Compound	Space group	System	Functional	Remark	Result
fischesserite Ag₃AuSe₂	-	Au-site Hg (Hg_Au), substituted fraction x = 1/4	mBEEF	doubtful: it includes the strain energy of another functional's geometry	substitutional energy 0.92 eV
Mn₂Ga₂Sn	P3̄m1	-	r2SCAN	-	electronic density of states near the Fermi level (within about 0.2 eV) 0.794 states/eV per atom; spin polarization P close to the Fermi level -66.30 %; max. atomic spin moment m_s 3.255 Bohr magnetons
Hf₂MoFe₃	R3̄m	-	r2SCAN	not the ground state	a-axis length 5.048 angstrom; lattice constant c 12.55 angstrom
LaIr₂B₂C	I4/mmm	(100) face, 7.7 Å thick layer	rev-vdW-DF2	-	E_vac − E_F 4.40 eV
Rh3NiGa2	P-3m1	(11-20) surface, 8.4 Å film	r²SCAN+rVV10	-	E_vac − E_F 4.83 eV
Ta₃Mo₃C₄N₂	P2	-	HSE06	-	calculated bandgap energy 0.00 eV
Ta₄Ga₂N	Pbam	neutral vacant N site (Va_N), 28-atom simulation cell, with respect to the elemental phases	PET-OMat-S (machine-learned potential)	-	E_form 3.32 eV
CrRu₅	Cm	-	HSE06	-	electronic density of states near the Fermi level (within about 0.2 eV) 0.704 states/eV per atom
alpha-OsP₄	P2₁/c	-	PBEsol	-	E_f -0.44 eV atom⁻¹
TaMoS₂Se₂	P3m1	neutral interstitial Mo (Moᵢ), supercell of 36 atoms	TM	doubtful: the cells may differ in a second way, such as a distortion that only some of them made, so their differences needn't come from the stated change	electronic density of states near the Fermi level (within about 0.4 eV) 0.418 states/eV per atom
NiSeO₃	Pnma	(100) face, 8.8 Å thick layer	r2SCAN	not the ground state	max. atomic spin moment m_s 1.712 Bohr magnetons
BaCaZn	C2/m	(010) surface, 6.7 Å film	HSE06	doubtful: it includes the strain energy of another functional's geometry	surface energy 0.42 J m-2